First-principles data

compound & space group & case & method & remark & result \\
\hline
orthorhombic K$_2$Pd$_2$CoS$_4$ & Fmmm & - & MACE-MPA-0 (machine-learned potential) & - & energy of formation -0.7 eV/atom \\
monoclinic Al$_2$Ge$_2$O$_7$ & P2$_1$/c & (010) surface plane, 9.6 Å film & DFT-r2SCAN & - & mean distance to the nearest neighbour 1.757 Å; distance between the film's outermost nuclei 9.013 Å; shortest distance between two atoms 1.730 Å \\
triclinic Nb$_2$AgF$_{12}$ & P-1 & ultrathin sheet, 1 layer & vdW-DF2 & doubtful: it includes the strain energy of another functional's geometry & energy of formation -2.9 eV/atom \\
monoclinic Hf$_2$Ti$_4$In$_3$ & C2/m & neutral Hf antisite on the In site (HfIn) (next to 4 Hf, 2 In and 6 Ti), 27-atom cell, from the pure elements & DFT-HSE06 & doubtful: it includes the strain energy of another functional's geometry & defect formation energy 1.0 eV \\